DFT results

According to r2SCAN, an O vacancy holding one H (charge 0; as H on metal; the missing O was bonded to 2 In and 1 Zn; nearest metals Zn at 1.7 Å, In at 2.3 Å, In at 2.4 Å, Ga at 3.2 Å and Ga at 3.7 Å) in a-InGaZnO₄ at a low density of 4.75 g/cm³ (remark: not checked against measurements; a learned potential made the glass; this form is never the stable one in HSE06) has an In, Ga and H hyperfine-induced ESR width (SD of the full spectrum about its centre) of 493.1 mT, a standard deviation σ of the entire In, Ga and H hyperfine pattern in ESR after removing the nucleus with the largest contribution of 34.8 mT and an effective fraction of the ~170-atom cell over which the spin is delocalised (participation ratio) of 0.034.